Simulation summary

magnesium cadmium sulfide MgCd2S3 (Cmc2_1), (310) surface plane
functional: r2SCAN
surface energy σ: 0.49 J/m2

cadmium tungsten nitride CdWN2 (P6_3/mmc), (10-14) surface plane
functional: r2SCAN
surface energy σ: 1.15 J/m2

Sc2HfSe4 (Cmmm), (110) surface
functional: r2SCAN
surface energy σ: 0.69 J/m2

Ag2HgSnTe2Se2 (C2), (130) surface plane
functional: r2SCAN+rVV10
surface energy σ: 0.39 J/m2

intermetallic Mg2Ni2Ga (C2/c), (110) surface plane, no spin
functional: r2SCAN
surface energy σ: 1.42 J/m2

intermetallic MnGaAl2 (P4_2/mnm), (110) surface plane
functional: r2SCAN
surface energy σ: 1.51 J/m2

K2PdF4 (C2/m), (20-1) surface
functional: r2SCAN+rVV10
surface energy σ: 0.39 J/m2

ScAs5O14 (Pnma), (001) surface plane
functional: r2SCAN
surface energy σ: 0.34 J/m2

Pd2InAs (P21/c), (111) surface
functional: r2SCAN
surface energy σ: 1.01 J/m2

rock-salt protactinium mononitride, (311) surface plane
functional: r2SCAN
surface energy σ: 2.15 J/m2

TiFe14Si (Cmmm), (110) surface
functional: r2SCAN
surface energy σ: 2.49 J/m2

beta-sodium metaaluminate, (011) surface plane
functional: r2SCAN
surface energy σ: 1.47 J/m2